Computed values

- ScTaAu8 (P4/m, No. 83): HSE06 formation energy -0.30 eV/atom
- Hf5Pd (P4/mmm, No. 123): BLYP formation energy -0.23 eV/atom
- LaCuAs2 (R-3m, No. 166): optB88-vdW (remark: doubtful: it includes the strain energy of another functional's geometry) formation energy -0.48 eV/atom
- CaY4Se7 (Cm, No. 8): mBEEF (remark: doubtful: it includes the strain energy of another functional's geometry) formation energy -2.07 eV/atom
- Sn2Sb2Te5 (P-3m1): mBEEF (remark: doubtful: it includes the strain energy of another functional's geometry) formation energy -0.17 eV/atom
- Ga3Sb2As (P-1, No. 2): r2SCAN formation energy -0.19 eV/atom
- FePTe (P21/c, No. 14): LDA (remark: doubtful: it includes the strain energy of another functional's geometry) formation energy -0.55 eV/atom
- In2GaAlSbAs2P (Cm, No. 8): rMS-RPBEl formation energy -0.24 eV/atom
- In5GaP4Sb2 (C222, No. 21): N12 formation energy -0.11 eV/atom
- Ca6CuAu2Bi3 (Immm, No. 71): optB88-vdW formation energy -0.82 eV/atom
- Pb6HgS6Se (R3m, No. 160): PET-OMat-S (machine-learned potential) (remark: doubtful: it relaxed to a cell whose proportions differ from the given one's by over 8%) formation energy -0.35 eV/atom
- HgMg4S5 (I-4m2, No. 119): AM05 formation energy -1.08 eV/atom
- Li2BaO2 (P-3m1, No. 164): r2SCAN formation energy -2.22 eV/atom
- Au4Si (I-42m, No. 121): PBEsol formation energy -0.05 eV/atom
- Ag4Cd2Si2SeS7 (Pm, No. 6): MS-PBEl (remark: doubtful: it includes the strain energy of another functional's geometry) formation energy -0.39 eV/atom
- Li2MgCdN2 (R3m): LDA (remark: doubtful: it includes the strain energy of another functional's geometry) formation energy -0.50 eV/atom
- PdAgNiSn2 (P3m1, No. 156): optB86b-vdW formation energy -0.22 eV/atom
- SnAs3 (Pmm2, No. 25): LDA formation energy 0.02 eV/atom
- TaCo3 (Pmmn): r2SCAN formation energy -0.08 eV/atom
- Ti2Sn3S7Se3 (P3m1, No. 156): r2SCAN+D3(BJ) formation energy -0.90 eV/atom
- BaPbF4 (P4/mmm, No. 123): r2SCAN formation energy -3.34 eV/atom
- TaWN2 (Cmc21, No. 36): PBEsol formation energy -0.82 eV/atom
- TiOsGa2 (F-43m, No. 216): LAK formation energy -0.26 eV/atom
- LiTaRuGe (F-43m, No. 216): r2SCAN formation energy -0.46 eV/atom
- VRu3B (Pm-3m, No. 221): SevenNet-0 (machine-learned potential) formation energy -0.03 eV/atom
- indium pyrosilicate (C2/m, No. 12): PBEsol formation energy -2.35 eV/atom
- CaAl2SiSn (P3m1, No. 156): PBEsol formation energy -0.25 eV/atom
- Pt2Mg3In (Pn-3m): r2SCAN formation energy -0.67 eV/atom
- STe2 (Fmmm, No. 69): RPA@r2SCAN formation energy 0.25 eV/atom
- YScCu (P4/nmm, No. 129): LDA (remark: doubtful: it includes the strain energy of another functional's geometry) formation energy -0.13 eV/atom
- TaPtIn (F-43m, No. 216): RPA@r2SCAN formation energy -0.43 eV/atom
- RbLiWO4 (I-4, No. 82): LDA formation energy -2.50 eV/atom